BiSe (P63/mmc) by PBE+D3(BJ) => density 8.930 g/cm³, mean distance to the nearest neighbour 3.052 Å, lattice constant a 3.838 Å, lattice constant c 8.393 Å, shortest distance from Bi to another atom 3.052 Å [observed: BiSe (nevskite, P-3m1): density 8.31 g/cm³ (from X-ray cell)]
rhombohedral HfO₃Zn (R32), +1.5% strain applied along the [0001] axis by PBEsol => hole mass (harmonic mean over directions) 1.666 m_e, energy relative to the unstrained cell 1.406 meV/atom, uniaxial stress, positive in tension 2.776 GPa
Sc3BAl2N6 (Amm2) by r²SCAN => volume 11.2 Å³ per atom
trigonal AlC₃Ti₂W₂ (P3m1) by PBE => density of states within about 0.4 eV of the Fermi level 0.297 states/eV per atom
rhombohedral Li₂NbO₆Ta (R3), [112̄0], [0001] shear strain component = +3.38% by MACE-MPA-0 (machine-learned potential) => energy relative to the unstrained cell 2.542 meV/atom, shear stress 2.218 GPa
RuMn3Se8 (R-3) by PET-OMat-S (machine-learned potential) => shear modulus (Hill average) 119.0 GPa, Young's modulus (Hill average) 282.5 GPa, elastic constant C11 301.9 GPa, elastic constant C12 70.34 GPa, elastic constant C13 82.78 GPa, elastic constant C33 278.7 GPa
zirconium sulfocarbide MAX phase, under biaxial strain of +2.4% in the (112̄0) plane, other dimensions fixed by r²SCAN => mean distance to the nearest neighbour 2.445 Å, shortest distance from C to its first shell of neighbours 2.344 Å, longest distance from C to its first shell of neighbours 2.373 Å
rhombohedral AlInTe₂ (R3̄m) by PBE => volume 29.2 Å³ per atom
orthorhombic BST 50/50 (Amm2), (010) in-plane biaxial strain of -1% by PBEsol => mean electron effective mass 0.60 electron masses
tetragonal FeMn₂Ni (P4/mmm) by PBE+rVV10L => theoretical band gap 0.00 eV
BaYAg2O5 (P4/mmm) by MACE-MPA-0 (machine-learned potential) (remark: without LO-TO splitting) => highest zone-center phonon frequency 568 cm⁻¹
tetragonal InLaN₂ (P4/mmm), at 3 gigapascals by r²SCAN => volume 15.7 Å³ per atom